Computed values

PBEsol on r²SCAN+rVV10 geometries gives the short-circuited Ir/o-Hf0.5Zr0.5O2/Ir heterostructure (polar Pca2_1 phase, all layers (111)-oriented) (6 cation planes thick, ordered alloy, fcc Ir strained to fit the film, abrupt single-domain model, polarization counted from cubic fluorite, with 1/2 O removed for each outermost cation at its top interface, polarized toward the top interface) (remark: not checked against measurements) a top-contact Schottky barrier for electrons minus that of the stoichiometric contact of -0.28 eV.

LDA on r²SCAN+rVV10 geometries gives a hexagonal wurtzite Al0.67Sc0.33N(0001) slab between the Ti-terminated (111) surfaces of two TiN electrodes shorted together (8 cation planes thick, ordered alloy with zigzag chains of the rarer cation, rock-salt TiN strained to fit the film, single domain, with Si in place of all the outermost cations at its top interface, polarized toward the top interface) (remark: not checked against measurements; the electrode is strained by up to 5.6%) a top-contact Schottky barrier for electrons minus that of the stoichiometric contact of 0.10 eV.

TASK on r²SCAN+rVV10 geometries gives the W/o-HfO2/W stack in short circuit ((001)-oriented Pca2_1 film, (110)-oriented metal) (8 cation planes thick, bcc W strained to fit the film, abrupt single-domain model, polarization counted from cubic fluorite, with 1/2 N added for each outermost cation at its top interface, polarized away from the top interface) (remark: not checked against measurements) a top-contact Schottky barrier for electrons minus that of the stoichiometric contact of 0.12 eV.

LDA on r²SCAN+rVV10 geometries gives a shorted capacitor of wurtzite Al0.67Sc0.33N (0001) between Mo(110) electrodes (8 cation planes thick, ordered alloy with zigzag chains of the rarer cation, bcc Mo strained to fit the film, single domain, with Mg in place of all the outermost cations at its top interface, polarized away from the top interface) (remark: not checked against measurements) a top-contact Schottky barrier for electrons minus that of the stoichiometric contact of 0.50 eV.

r²SCAN+rVV10 predicts that a parallel-plate capacitor of wurtzite-type Al0.67Sc0.33N(0001) with both Pt(111) plates grounded (8 cation planes thick, ordered alloy with zigzag chains of the rarer cation, fcc Pt strained to fit the film, single domain, with 1/3 F added for each outermost cation at its top interface, polarized toward the top interface) (remark: not checked against measurements) has a top-contact Schottky barrier for electrons minus that of the stoichiometric contact of -1.29 eV.

RPBE on r²SCAN+rVV10 geometries gives the Ru/o-ZrO2/Ru stack in short circuit ((111)-oriented Pca2_1 film, (0001)-oriented metal) (6 cation planes thick, hcp Ru strained to fit the film, abrupt single-domain model, polarization counted from cubic fluorite, with 1/2 O added and 1/2 H added for each outermost cation at its top interface, polarized away from the top interface) (remark: not checked against measurements) a top-contact Schottky barrier for electrons minus that of the stoichiometric contact of 0.30 eV.

LDA on r²SCAN+rVV10 geometries predicts that a hexagonal wurtzite AlN(0001) slab between the Ti-terminated (111) surfaces of two TiN electrodes shorted together (8 cation planes thick, rock-salt TiN strained to fit the film, abrupt single-domain model, with 1/3 N added for each outermost cation at its top interface, polarized toward the top interface) (remark: not checked against measurements; sensitive to spin in the reference capacitor) has a top-contact Schottky barrier for electrons minus that of the stoichiometric contact of 0.52 eV.

PBEsol on r²SCAN+rVV10 geometries gives the Mo/o-HfO2/Mo stack in short circuit ((001)-oriented Pca2_1 film, (110)-oriented metal) (8 cation planes thick, bcc Mo strained to fit the film, abrupt single-domain model, polarization counted from cubic fluorite, with 1/2 O added for each outermost cation at its top interface, polarized toward the top interface) (remark: not checked against measurements) a top-contact Schottky barrier for electrons minus that of the stoichiometric contact of -0.65 eV.

r²SCAN+rVV10 predicts that a shorted FeCAP made of (001)-oriented Pca21 Hf0.5Zr0.5O2 and (100)-oriented, oxygen-terminated RuO2 electrodes (8 cation planes thick, ordered alloy, rutile RuO2 strained to fit the film, abrupt single-domain model, polarization counted from cubic fluorite, with 1/2 O added and 1/2 H added for each outermost cation at its top interface, polarized toward the top interface) (remark: not checked against measurements; sensitive to spin; sensitive to spin in the reference capacitor; the reference film became distorted at an interface) has a top-contact Schottky barrier for electrons minus that of the stoichiometric contact of 1.73 eV.

LDA on r²SCAN+rVV10 geometries predicts that a shorted capacitor of polar (Pca21) Hf0.5Zr0.5O2 (111) between Ru(0001) electrodes (6 cation planes thick, ordered alloy, hcp Ru strained to fit the film, abrupt single-domain model, polarization counted from cubic fluorite, with Mo in place of all the outermost cations and 1 O added for each outermost cation at its top interface, polarized toward the top interface) (remark: not checked against measurements; rough, as the potential in the film isn't linear; the film became distorted at an interface) has a top-contact Schottky barrier for electrons minus that of the stoichiometric contact of 0.26 eV.

LDA on r²SCAN+rVV10 geometries gives a shorted FeCAP made of (001)-oriented Pca21 ZrO2 and (111)-oriented, titanium-terminated TiN electrodes (8 cation planes thick, rock-salt TiN strained to fit the film, abrupt single-domain model, polarization counted from cubic fluorite, with 1/2 O added for each outermost cation at its top interface, polarized toward the top interface) (remark: not checked against measurements; a band edge is near the Fermi level in r2SCAN+rVV10, so carriers may spill into the film in the reference capacitor; electrons in the film probably pin an interface's barrier in the reference capacitor) a top-contact Schottky barrier for electrons minus that of the stoichiometric contact of 0.05 eV.

PBEsol on r²SCAN+rVV10 geometries gives the W/o-Hf0.5Zr0.5O2/W stack in short circuit ((001)-oriented Pca2_1 film, (110)-oriented metal) (8 cation planes thick, ordered alloy, bcc W strained to fit the film, abrupt single-domain model, polarization counted from cubic fluorite, with Mg in place of all the outermost cations and 1 O removed for each outermost cation at its top interface, polarized away from the top interface) (remark: not checked against measurements; the film became distorted at an interface) a top-contact Schottky barrier for electrons minus that of the stoichiometric contact of 1.08 eV.